DFT results

According to r2SCAN, MnPt3 [P63/mmc, No. 194] has a density of states at the Fermi level with spin-orbit coupling of 0.71 per eV per atom and an atomization energy per atom with SOC of 5.12 eV per atom.